{"formula": "Fe₅Pt₂PdNi₂", "sg": "Pmmm, No. 47", "case": "(1 1 0)-oriented surface, d_slab = 4.3 Å", "xc": "DFT (PBEsol)", "DOS near E_F (about ±0.2 eV) [states/eV per atom]": 1.008, "spin polarization near the Fermi level [%]": -55.82, "maximum atom-resolved spin moment [μ_B]": 3.036}
{"formula": "SrCaNi₄Sn₂", "sg": "P6̄m2, No. 187", "case": "neutral nickel-site vacancy (7-fold site), relative to the pure elements, supercell of 32 atoms", "xc": "rev-vdW-DF2", "remark": "doubtful: it includes the strain energy of another functional's geometry", "formation enthalpy [eV]": 0.31}
{"formula": "Co3Pd2CuSe8", "sg": "R3m", "case": "Pt substituting for Pd (4-fold site), 1 in 4", "xc": "MACE-MPA-0 (machine-learned potential)", "energy of substitution [eV]": 0.24}
{"formula": "Pd₄Cu₃As", "sg": "I4/mmm, No. 139", "case": "neutral palladium antisite on the arsenic site, relative to the pure elements, supercell of 32 atoms", "xc": "optB88-vdW", "remark": "doubtful: it includes the strain energy of another functional's geometry", "formation enthalpy [eV]": 0.02}
{"formula": "CdHg₄Te₅", "sg": "I4̄m2, No. 119", "case": "indium substitutional on mercury (site 2 of 2), doped with 12.5% indium", "xc": "MS2", "calculated HOMO-LUMO gap [eV]": 0.000}
{"formula": "Ga3Al5As8", "sg": "Pm", "case": "Si substituting for Al (site 2 of 5), 1 in 10", "xc": "r2SCAN meta-GGA", "energy of substitution [eV]": 2.20}
{"formula": "TiVGe", "sg": "P4/nmm, No. 129", "case": "(0 0 1)-oriented surface, d_slab = 14.0 Å", "xc": "MVS", "DOS near E_F (about ±0.2 eV) [states/eV per atom]": 0.781, "spin polarization near the Fermi level [%]": 38.87, "maximum atom-resolved spin moment [μ_B]": 0.727}
{"formula": "MnPd₃Al₄", "sg": "P4/mmm, No. 123", "case": "(1 1 0)-oriented surface, d_slab = 8.4 Å", "xc": "DFT (PBEsol)", "DOS near E_F (about ±0.2 eV) [states/eV per atom]": 0.440, "spin polarization near the Fermi level [%]": -22.15, "maximum atom-resolved spin moment [μ_B]": 3.006}